{"compound": "rhombohedral ordered In₀.₅Ga₀.₅Se₀.₅Te₀.₅", "space_group": "R3m, No. 160", "method": "PET-MAD-S 1.6+D3(BJ) (machine-learned potential)", "elastic stiffness constant C44 [GPa]": 10.40}
{"compound": "BaHfCCl", "space_group": "R3m", "method": "PET-OMat-S (machine-learned potential)", "elastic stiffness constant C44 [GPa]": 26.03, "VRH Poisson's ratio": 0.254, "polycrystalline longitudinal sound velocity [km s⁻¹]": 4.089, "shear sound speed (polycrystalline) [km s⁻¹]": 2.348, "Debye temperature from elastic constants [K]": 281.2}
{"compound": "tetragonal YFeNiSi₂", "space_group": "I4̄m2, No. 119", "method": "PET-OMat-S (machine-learned potential)", "elastic stiffness constant C44 [GPa]": 104.0, "VRH Poisson's ratio": 0.234, "polycrystalline longitudinal sound velocity [km s⁻¹]": 6.712, "shear sound speed (polycrystalline) [km s⁻¹]": 3.955, "Debye temperature from elastic constants [K]": 531.5}
{"compound": "LiNbO3-type LiTaO₃", "method": "PBE", "elastic stiffness constant C44 [GPa]": 81.06, "VRH Poisson's ratio": 0.223, "polycrystalline longitudinal sound velocity [km s⁻¹]": 5.636, "shear sound speed (polycrystalline) [km s⁻¹]": 3.365, "Debye temperature from elastic constants [K]": 501.1, "experimental value": "C44 = 96 GPa, Poisson's ratio = 0.207 (trigonal, 298 K, Hill average of single-crystal elastic constants), longitudinal speed of sound = 6.19 km/s (acoustic velocity for backward Brillouin scattering), transverse speed of sound = 3.6 km/s, Debye temperature = 504 K (single crystal, from elastic constants, tantalum-rich crystal, from measured elastic constants)"}
{"compound": "CrTiHfN3", "space_group": "I4mm", "method": "PET-OMat-S (machine-learned potential)", "elastic stiffness constant C44 [GPa]": 88.90, "VRH Poisson's ratio": 0.273, "polycrystalline longitudinal sound velocity [km s⁻¹]": 6.891, "shear sound speed (polycrystalline) [km s⁻¹]": 3.851, "Debye temperature from elastic constants [K]": 588.0}
{"compound": "trigonal Mg₃S₂Te", "space_group": "P31m, No. 157", "method": "PBEsol", "elastic stiffness constant C44 [GPa]": 13.99, "maximum phonon frequency at Γ (simulation cell) [cm⁻¹]": 357.3}
{"compound": "trigonal ordered Ga₀.₅In₀.₅N", "space_group": "P3m1, No. 156", "method": "r2SCAN", "elastic stiffness constant C44 [GPa]": 62.80, "VRH Poisson's ratio": 0.298, "polycrystalline longitudinal sound velocity [km s⁻¹]": 6.292, "shear sound speed (polycrystalline) [km s⁻¹]": 3.374, "Debye temperature from elastic constants [K]": 471.7}
{"compound": "tetragonal ordered Sn₀.₅Si₀.₅O₂", "space_group": "I4₁/amd, No. 141", "method": "PBE", "elastic stiffness constant C44 [GPa]": 77.30, "VRH Poisson's ratio": 0.304, "polycrystalline longitudinal sound velocity [km s⁻¹]": 7.499, "shear sound speed (polycrystalline) [km s⁻¹]": 3.979, "Debye temperature from elastic constants [K]": 595.1}
{"compound": "chalcopyrite MgSiAs2", "space_group": "I-42d", "method": "SevenNet-0 (machine-learned potential)", "elastic stiffness constant C44 [GPa]": 23.47, "VRH Poisson's ratio": 0.348, "polycrystalline longitudinal sound velocity [km s⁻¹]": 4.937, "shear sound speed (polycrystalline) [km s⁻¹]": 2.381, "Debye temperature from elastic constants [K]": 275.7}
{"compound": "In2GaSb3", "space_group": "P3m1", "method": "PET-OMAD-S (machine-learned potential)", "elastic stiffness constant C44 [GPa]": 19.98}
{"compound": "hexagonal TiWGe", "space_group": "P6̄2m, No. 189", "method": "PET-OMat-S (machine-learned potential)", "elastic stiffness constant C44 [GPa]": 86.23, "VRH Poisson's ratio": 0.329, "polycrystalline longitudinal sound velocity [km s⁻¹]": 5.148, "shear sound speed (polycrystalline) [km s⁻¹]": 2.598, "Debye temperature from elastic constants [K]": 344.7}
{"compound": "trigonal PtPdNi₂Si₂", "space_group": "P3m1, No. 156", "method": "MACE-MPA-0 (machine-learned potential)", "elastic stiffness constant C44 [GPa]": 41.16, "VRH Poisson's ratio": 0.377, "polycrystalline longitudinal sound velocity [km s⁻¹]": 4.420, "shear sound speed (polycrystalline) [km s⁻¹]": 1.966, "Debye temperature from elastic constants [K]": 276.5}